First-principles data

DFT (r2SCAN) predicts that scandium trialuminide (Al3Sc) [Pm-3m] (Cu₃Au-type, simple shear on the (111) plane in the [-1-12] direction, other stress components relaxed) has a stiffness of the softest long-wavelength acoustic mode at a shear strain of 17.5% of 29.3 GPa. DFT (r2SCAN) predicts that niobium (Nb) [Im-3m] (under (110)[001] shear, all other stress components relaxed) (remark: the structure may change to another form before the highest stress) has a stiffness of the softest long-wavelength acoustic mode at a shear strain of 21% of 39.6 GPa and a stiffness of the softest long-wavelength acoustic mode at a shear strain of 31.5% of 12.9 GPa. DFT (r2SCAN) predicts that strontium fluoride (SrF2) [Fm-3m] (fluorite phase, (111)[11-2] shear deformation with the remaining strain components free to relax) has a stiffness of the softest long-wavelength acoustic mode at a shear strain of 21% of 14.9 GPa. DFT (r2SCAN) predicts that tantalum nitride (TaN) [P-6m2] (WC structure, sheared on the (11-20) plane in the [0001] direction, all other stresses zero) (remark: past the first instability in r2SCAN) has a stiffness of the softest long-wavelength acoustic mode at a shear strain of 17.5% of -10.0 GPa and a stiffness of the softest long-wavelength acoustic mode at a shear strain of 21% of -244.1 GPa. DFT (r2SCAN) predicts that Ag3Sn [Pmmn] (D0a, axes ordered b < c < a, [001] tension with all other stress components relaxed to zero) has a ρv² of the slowest elastic wave at 12.5% elongation of 3.5 GPa and a ρv² of the slowest elastic wave at 15% elongation of 1.4 GPa. DFT (r2SCAN) predicts that rhodium (Rh) [Fm-3m] (compressed along the [110] axis, cell otherwise free to relax) has a stiffness of the softest long-wavelength acoustic mode at 8% compressive strain of 83.8 GPa and a stiffness of the softest long-wavelength acoustic mode at 10% compressive strain of 63.3 GPa. DFT (PBEsol) gives nickel (Ni) [Fm-3m] (under [100] uniaxial tensile stress) (remark: past the first instability in PBEsol) a ρv² of the slowest elastic wave at 15% elongation of -0.6 GPa, a ρv² of the slowest elastic wave at 17.5% elongation of -6.6 GPa, a ρv² of the slowest elastic wave at 20% elongation of -11.5 GPa and a ρv² of the slowest elastic wave at 30% elongation of -23.9 GPa. DFT (r2SCAN) gives gallium antimonide (GaSb) [F-43m] (compressed along the [111] axis, cell otherwise free to relax) a stiffness of the softest long-wavelength acoustic mode at 12% compressive strain of 17.9 GPa and a stiffness of the softest long-wavelength acoustic mode at 14% compressive strain of 15.2 GPa.